First-principles data

Calculations on CO adsorbed on silicon (100)-(2×1) terminated with one H per dimer atom (associative (non-dissociative) adsorption at 0.85 nm⁻²) with RPBE-D3//r2SCAN+rVV10 (remark: not checked against measurements; at best metastable, as a reacted form is lower in r2SCAN+rVV10) yield an adsorption energy (negative if bound) of -0.12 eV.
Calculations on RuCpEt(CO)2 adsorbed on Co(0001), with a full layer of H in fcc hollows (associative (non-dissociative) adsorption at 1.19 nm⁻²) with rev-vdW-DF2 (remark: not checked against measurements) yield an adsorption energy (negative if bound) of -0.60 eV.
With rev-vdW-DF2//r2SCAN+rVV10, we obtain for trimethyl(pyrrolidino)silane adsorbed on α-cristobalite SiO2(101) with 4.9 single silanols per nm² (associative (non-dissociative) adsorption at 0.61 nm⁻²) (remark: the same calculation in r2SCAN+rVV10 missed its lab check) an adsorption energy (negative if bound) of -1.01 eV.
Calculations on SiMeCl3 adsorbed on hydroxylated anatase TiO2(001), with 4.7 terminal OH per nm² (coverage 0.78 per nm², intact) with r2SCAN+rVV10 (remark: not checked against measurements; the real surface's reconstruction is left out) yield an adsorption energy (negative if bound) of -0.82 eV.
Calculations on SiF₄ adsorbed on the Ru(0001) surface with r2SCAN+rVV10//rev-vdW-DF2 (remark: the same calculation in rev-vdW-DF2 missed its lab check) yield an adsorption energy (negative if bound) of -0.33 eV and a formation energy (against HF(g), SiH4(g) and H2(g)) of -5.87 eV.
Calculations on BMe3 adsorbed on bare Ge(100), with buckled dimers (p(2×2)) (coverage 0.78 per nm², intact) with HSE06-D3//r2SCAN+rVV10 (remark: the same calculation in r2SCAN+rVV10 missed its lab check) yield an adsorption energy (negative if bound) of -0.57 eV.
With rev-vdW-DF2//r2SCAN+rVV10, we obtain for hydroxylated bixbyite In₂O₃(111) (3.4 bridging OH per nm²) with adsorbed WF₆ (associative (non-dissociative) adsorption at 0.56 nm⁻²) (remark: not checked against measurements; at best metastable, as a reacted form is lower in r2SCAN+rVV10; a bond of the surface opens) an adsorption energy (negative if bound) of -1.42 eV.
With vdW-DF2, we obtain for pyridine adsorbed on bare TiN(100) (coverage 0.86 per nm², intact) (remark: the same calculation in r2SCAN+rVV10 missed its lab check) an adsorption energy (negative if bound) of -0.48 eV.
Calculations on CO adsorbed on bare GaN(10-10) (coverage 1.01 per nm², intact) with rev-vdW-DF2//r2SCAN+rVV10 (remark: not checked against measurements) yield an adsorption energy (negative if bound) of -0.72 eV.
Calculations on benzotriazole adsorbed on bare Cu(111) (associative (non-dissociative) adsorption at 1.14 nm⁻²) with vdW-DF2 (remark: the same calculation in r2SCAN+rVV10 missed its lab check) yield an adsorption energy (negative if bound) of -0.59 eV.
With RPBE, we obtain for CF adsorbed on bare NiAl(110) (coverage 1.08 per nm², intact) (remark: the same calculation in r2SCAN+rVV10 missed its lab check; at best metastable, as a reacted form is lower in r2SCAN+rVV10) an adsorption energy (negative if bound) of -3.60 eV.
Calculations on IrO₃ adsorbed on the Ir(111) surface with rev-vdW-DF2 (remark: this method missed its lab check) yield an adsorption energy (negative if bound) of -3.17 eV and a formation energy (against Ir(s), H2O(g) and H2(g)) of 3.44 eV.
Calculations on CF₄ on hydroxylated h-La₂O₃(0001) (10.0 OH/nm²) (associative (non-dissociative) adsorption at 0.83 nm⁻²) with RPBE-D3//r2SCAN+rVV10 (remark: not checked against measurements; one of several forms of this termination; the surface is metastable, as it has a lower form) yield an adsorption energy (negative if bound) of -0.11 eV.
With rev-vdW-DF2//r2SCAN+rVV10, we obtain for NH₃ adsorbate on a bare β-Ga₂O₃(010) slab (associative (non-dissociative) adsorption at 0.73 nm⁻²) (remark: the surface is metastable, as it has a lower form) an adsorption energy (negative if bound) of -1.82 eV.
Calculations on GeH₄ adsorbate on non-crystalline Al₂O₃ with an areal density of 7.2 OH groups per nm² (associative (non-dissociative) adsorption at 0.90 nm⁻²) with ωB97M-V//r2SCAN+rVV10 (remark: not checked against measurements; one small patch, and a learned potential made the glass; the surface is metastable, as it has a lower form) yield an adsorption energy (negative if bound) of -0.45 eV.
With optB88-vdW//rev-vdW-DF2, we obtain for CH₃CHCH₂ adsorbed on the Rh(111) surface (remark: the same calculation in rev-vdW-DF2 missed its lab check) an adsorption energy (negative if bound) of -1.26 eV and a formation energy (against CH4(g) and H2(g)) of 1.54 eV.